First-principles data

According to r²SCAN ΔSCF on r²SCAN+rVV10 geometries, a surface In atom (bonded to 5 O, and to N of the adsorbate; 1.1 Å below the adsorbate-free surface's top heavy atom; one of 2 alike) beside the adsorbed product of the step O-H* + Ti(NMe2)4 → O-Ti(NMe2)3* + HNMe2 on hydroxylated bixbyite In2O3(111), with 3.4 bridging OH per nm² (coverage 0.56 per nm²) (remark: its lab check passed, but had no case like this; the product may have lower forms) has a core-level In 3d5/2 binding-energy shift (relative to the substrate's own line) of -0.12 eV, an initial-state part of the In 3d5/2 shift (relative to the substrate's own line) of -0.10 eV and a final-state (screening) part of the In 3d5/2 shift (relative to the substrate's own line) of -0.02 eV.